Calculated properties

compound  symmetry  functional  calculated Eg^dir (with SOC) [eV]
Na2AuP  No. 63  r2SCAN  0.47
WTe2  P-6m2  r²SCAN+rVV10  0.77